Computed values

With r2SCAN, we obtain for an In atom (bonded to 5 O; to 6 O without the defect; 3.44 Å from the defect) at interstitial H (charge +1; as a hydroxyl; nearest metals In at 2.4 Å, In at 2.4 Å, In at 2.8 Å, In at 2.9 Å and In at 3.3 Å) in amorphous-phase In<sub>2</sub>O<sub>3</sub> (remark: such values missed their lab check, which had only other elements; a learned potential made the glass) a C_Q(¹¹⁵In) of 362 MHz and a η (EFG) of 0.80.
Calculations on an In atom (bonded to 5 O; to 6 O without the defect; 2.54 Å from the defect) at an O vacancy holding one H (charge -1; as H on metal; the missing O was bonded to 2 In and 1 Ga; nearest metals Zn at 1.7 Å, In at 2.0 Å, In at 2.5 Å, Zn at 3.0 Å and Ga at 3.5 Å) in InGaZnO<sub>4</sub> quenched into the amorphous state at 270 K ps⁻¹ with LAK on r2SCAN geometries (remark: such values missed their lab check, which had only other elements; a learned potential made the glass; it may ionize in a larger cell; metals trap two of the electrons, and in HSE06 such forms are almost never as stable as charge +1) yield a C_Q(¹¹⁵In) of 205 MHz.
With r2SCAN, we obtain for an In atom (bonded to 6 O; 3.57 Å from the defect) at an O vacancy holding two H (charge 0; as two H on metals; the missing O was bonded to 2 In and 2 Zn; nearest metals Zn at 1.9 Å, In at 2.2 Å, Zn at 2.5 Å, In at 2.5 Å and Zn at 3.0 Å) in amorphous In-Ga-Zn-O (In:Ga:Zn = 3:1:1) (remark: such values missed their lab check, which had only other elements; a learned potential made the glass) a C_Q(¹¹⁵In) of -251 MHz and a η (EFG) of 0.33.
Calculations on an In atom (bonded to 4 O; to 5 O without the defect; 2.28 Å from the defect) at an O vacancy holding one H (charge -1; as H on metal; the missing O was bonded to 2 In and 2 Ga; nearest metals In at 1.5 Å, Zn at 1.7 Å, In at 2.3 Å, Ga at 2.8 Å and Ga at 3.7 Å) in amorphous In-Ga-Zn-O (In:Ga:Zn = 4:2:3) with LAK on r2SCAN geometries (remark: such values missed their lab check, which had only other elements; a learned potential made the glass; metals trap two of the electrons, and in HSE06 such forms are almost never as stable as charge +1) yield a C_Q(¹¹⁵In) of -204 MHz.
Calculations on an In atom (with a share of the trapped electrons; neighbours O at 2.11, 2.18, 2.26 and 2.40 Å; nearest metal In at 3.18 Å; 1.63 Å from the defect) at an O vacancy (charge 0; the missing O was bonded to 2 In and 1 Ga; nearest metals In at 1.6 Å, In at 1.8 Å, In at 2.7 Å, Ga at 2.8 Å and Ga at 3.4 Å) in amorphous In-Ga-Zn-O (In:Ga:Zn = 2:1:1) with LAK on r2SCAN geometries (remark: such values missed their lab check, which had only other elements; a learned potential made the glass) yield a C_Q(¹¹⁵In) of -205 MHz and a η (EFG) of 0.26.
With LAK on r2SCAN geometries, we obtain for an In atom (bonded to 5 O; 2.66 Å from the defect) at interstitial H (charge -1; as a hydroxyl; nearest metals In at 2.3 Å, Zn at 2.4 Å, Zn at 2.6 Å, In at 2.7 Å and Zn at 2.7 Å) in amorphous ternary oxide containing indium and zinc in a mole ratio of 1 to 3 (remark: such values missed their lab check, which had only other elements; a learned potential made the glass; it may ionize in a larger cell; metals trap two of the electrons, and in HSE06 such forms are almost never as stable as charge +1) a C_Q(¹¹⁵In) of 260 MHz.
Calculations on an In atom (neighbours O at 2.08, 2.16, 2.16 and 2.29 Å; H at 1.79 Å; nearest metal In at 2.99 Å; 1.79 Å from the defect) at interstitial H (charge -1; as H on metal; nearest metals In at 1.8 Å, In at 2.1 Å, Zn at 2.6 Å, Ga at 3.1 Å and In at 3.2 Å) in amorphous In-Ga-Zn-O (In:Ga:Zn = 3:1:2) with LAK on r2SCAN geometries (remark: such values missed their lab check, which had only other elements; a learned potential made the glass; usually not the lowest form at this charge) yield a C_Q(¹¹⁵In) of -204 MHz and a η (EFG) of 0.55.
With r2SCAN with semicore states, we obtain for an In atom (bonded to 6 O at 2.09 to 2.41 Å) in amorphous In-Ga-Zn oxide (In:Ga:Zn = 1:1:4) (defect-free, quenched sample 2) (remark: such values missed their lab check, which had only other elements; a learned potential made the glass) a C_Q(¹¹⁵In) of -130 MHz.
With HSE06 on r2SCAN geometries, we obtain for an In atom (bonded to 6 O; 3.92 Å from the defect) at interstitial H (charge +1; as a hydroxyl; nearest metals Ga at 2.5 Å, Zn at 2.7 Å, In at 2.8 Å, Ga at 3.4 Å and Ga at 3.4 Å) in amorphous In-Ga-Zn-O (In:Ga:Zn = 1:3:2) (remark: such values missed their lab check, which had only other elements; a learned potential made the glass) a C_Q(¹¹⁵In) of 351 MHz.
With HSE06 on r2SCAN geometries, we obtain for an In atom (bonded to 6 O; to 5 O without the defect; 3.55 Å from the defect) at an O vacancy holding one H (charge +1; as H on metal; the missing O was bonded to 4 In; nearest metals In at 2.1 Å, In at 2.1 Å, In at 2.4 Å, In at 2.5 Å and In at 3.6 Å) in amorphous ternary oxide containing indium and zinc in a mole ratio of 1 to 1 (remark: such values missed their lab check, which had only other elements; a learned potential made the glass) a C_Q(¹¹⁵In) of 179 MHz.
With LAK on r2SCAN geometries, we obtain for an In atom (neighbours O at 2.05, 2.05, 2.08 and 2.08 Å; nearest metal In at 3.38 Å; 2.23 Å from the defect) at an O vacancy (charge +2; the missing O was bonded to 3 In and 1 Ga; nearest metals In at 2.2 Å, Ga at 2.3 Å, In at 2.3 Å, In at 2.8 Å and Ga at 3.1 Å) in amorphous ternary oxide containing indium and gallium in a mole ratio of 3 to 1 (remark: such values missed their lab check, which had only other elements; a learned potential made the glass) a C_Q(¹¹⁵In) of 394 MHz and a η (EFG) of 0.21.
Calculations on an In atom (bonded to 5 O and 1 H; to 5 O without the defect; 2.05 Å from the defect) at interstitial H (charge -1; as H on metal; nearest metals In at 2.0 Å, In at 2.1 Å, In at 2.3 Å, Zn at 2.8 Å and Ga at 3.4 Å) in amorphous In-Ga-Zn oxide (In:Ga:Zn = 5:1:3) with LAK on r2SCAN geometries (remark: such values missed their lab check, which had only other elements; a learned potential made the glass; usually not the lowest form at this charge) yield a C_Q(¹¹⁵In) of -125 MHz.
Calculations on an In atom (bonded to 5 O; 3.76 Å from the defect) at an O vacancy (charge 0; the missing O was bonded to 1 In and 3 Zn; nearest metals In at 1.5 Å, Zn at 1.5 Å, Zn at 2.4 Å, Zn at 2.9 Å and In at 3.5 Å) in amorphous In-Ga-Zn oxide (In:Ga:Zn = 5:1:6) with r2SCAN (remark: such values missed their lab check, which had only other elements; a learned potential made the glass; it may ionize in a larger cell) yield a C_Q(¹¹⁵In) of 77 MHz and a η (EFG) of 0.81.
With r2SCAN, we obtain for an In atom (bonded to 6 O; 3.54 Å from the defect) at interstitial H (charge -1; as H on metal; nearest metals Ga at 1.6 Å, Ga at 2.0 Å, Ga at 2.8 Å, In at 3.2 Å and In at 3.2 Å) in amorphous ternary oxide containing indium and gallium in a mole ratio of 1 to 1 (remark: such values missed their lab check, which had only other elements; a learned potential made the glass; usually not the lowest form at this charge) a C_Q(¹¹⁵In) of -155 MHz and a η (EFG) of 0.74.
With LAK on r2SCAN geometries, we obtain for an In atom (bonded to 6 O; to 5 O without the defect; 3.98 Å from the defect) at interstitial H (charge -1; as H on metal; nearest metals In at 1.7 Å, In at 2.2 Å, Zn at 2.3 Å, Zn at 3.4 Å and In at 3.5 Å) in amorphous In-Ga-Zn-O (In:Ga:Zn = 10:1:1) (remark: such values missed their lab check, which had only other elements; a learned potential made the glass; usually not the lowest form at this charge; includes a lasting rearrangement of the glass) a C_Q(¹¹⁵In) of -309 MHz.
With LAK on r2SCAN geometries, we obtain for an In atom (bonded to 5 O; to 6 O without the defect; 3.30 Å from the defect) at interstitial H (charge -1; as H on metal; nearest metals Zn at 1.7 Å, In at 2.0 Å, Zn at 2.7 Å, In at 2.8 Å and In at 3.2 Å) in amorphous In-Zn oxide (In:Zn = 2:1) (remark: such values missed their lab check, which had only other elements; a learned potential made the glass; usually not the lowest form at this charge; the sign means little, as η is near 1) a C_Q(¹¹⁵In) of -161 MHz.
Calculations on an In atom (bonded to 5 O; 3.84 Å from the defect) at an O vacancy (charge 0; the missing O was bonded to 1 In and 2 Ga; nearest metals Ga at 1.4 Å, Ga at 2.0 Å, In at 2.1 Å, Ga at 3.4 Å and Ga at 3.4 Å) in amorphous ternary oxide containing indium and gallium in a mole ratio of 1 to 2 with HSE06 on r2SCAN geometries (remark: such values missed their lab check, which had only other elements; a learned potential made the glass) yield a C_Q(¹¹⁵In) of -320 MHz.
With HSE06 on r2SCAN geometries, we obtain for an In atom (bonded to 4 O; to 6 O without the defect; 2.59 Å from the defect) at an O vacancy (charge 0; the missing O was bonded to 3 In and 2 Zn; nearest metals In at 1.5 Å, Zn at 2.2 Å, Zn at 2.3 Å, In at 2.6 Å and In at 2.6 Å) in amorphous ternary oxide containing indium and zinc in a mole ratio of 1 to 5 (remark: such values missed their lab check, which had only other elements; a learned potential made the glass) a C_Q(¹¹⁵In) of 109 MHz.
Calculations on an In atom (bonded to 6 O at 2.09 to 2.37 Å) in amorphous ternary oxide containing indium and zinc in a mole ratio of 5 to 1 (pristine, quenched model 2) with LAK on r2SCAN geometries (remark: such values missed their lab check, which had only other elements; a learned potential made the glass) yield a C_Q(¹¹⁵In) of -225 MHz.
Calculations on an In atom (with a share of the trapped electrons; neighbours O at 2.17, 2.18 and 2.19 Å; nearest metal In at 2.90 Å; 3.46 Å from the defect) at interstitial H (charge -1; as a hydroxyl; nearest metals Ga at 2.4 Å, In at 2.6 Å, In at 2.6 Å, Ga at 2.8 Å and In at 2.9 Å) in amorphous ternary oxide containing indium and gallium in a mole ratio of 2 to 1 with LAK on r2SCAN geometries (remark: such values missed their lab check, which had only other elements; a learned potential made the glass; metals trap two of the electrons, and in HSE06 such forms are almost never as stable as charge +1) yield a C_Q(¹¹⁵In) of -342 MHz and a η (EFG) of 0.41.
Calculations on an In atom (neighbours O at 2.02, 2.09, 2.21, 2.30, 2.32 and 2.34 Å; nearest metal Ga at 3.04 Å; 2.71 Å from the defect) at interstitial H (charge +1; as a hydroxyl; nearest metals In at 2.3 Å, In at 2.6 Å, In at 2.7 Å, In at 2.7 Å and Ga at 3.0 Å) in amorphous In-Ga-Zn-O (In:Ga:Zn = 2:2:1) with HSE06 on r2SCAN geometries (remark: such values missed their lab check, which had only other elements; a learned potential made the glass; includes a lasting rearrangement of the glass) yield a C_Q(¹¹⁵In) of -389 MHz and a η (EFG) of 0.33.